CuCo3WTa [R3m], +1% biaxial strain in the (0001) plane; GGA-PBE; calculated E_gap: 0.00 eV
LaScSi [I4/mmm]; GGA-PBE; density of states within about 0.2 eV of the Fermi energy: 1.280 states/eV per atom
ordered SnSe0.5Te0.5 [R-3m]; GGA-PBE; lowest zone-center optical phonon frequency (negative if imaginary): -44.84 cm⁻¹
ordered Sn0.375Ge0.625 [P3m1]; RPBE (remark: doubtful: it includes the strain energy of another functional's geometry); ΔH_f: 0.12 eV atom⁻¹
L12 Ni3Ge; PW91; mean atomic volume: 11.5 Å3/atom
HfTi2CN2 [P3m1], +1% uniaxial strain along [0001]; GGA-PBE; density of states within about 0.4 eV of the Fermi energy: 0.345 states/eV per atom; strain energy: 1.364 meV per atom; longitudinal stress in uniaxial tension (+) or compression (−): 3.965 GPa
AlRe3 [Cmcm]; r²SCAN; ΔH_f: 0.00 eV atom⁻¹
Cd2SSe [P3m1], +0.75% uniaxial strain along [0001]; GGA-PBEsol; calculated E_gap: 0.64 eV
Ca3PVO7 [I4mm]; GGA-PBE; density ρ: 3.831 g/cm^3; average nearest-neighbour interatomic distance: 1.971 angstrom; lattice parameter a: 3.762 angstrom; lattice parameter c: 19.24 angstrom; mean distance between the phosphorus site and the 6 closest atoms: 1.817 angstrom
delta-GaSe [P63mc], -2.4% biaxial strain in the (0001) plane; r²SCAN+D3(BJ)-ATM (remark: without LO-TO splitting); highest-frequency Γ mode without LO–TO splitting: 319 cm⁻¹ [measured: unstrained GaSe (ε, P-6m2): highest zone-centre phonon 307.8 cm⁻¹ (298 K, A1' mode, Raman)]
BiAlO3 [R3m]; LDA (remark: doubtful: it includes the strain energy of another functional's geometry); ΔH_f: -2.57 eV atom⁻¹
Sc2Ge2S5, isolated sheet; HSEsol; calculated E_gap: 1.46 eV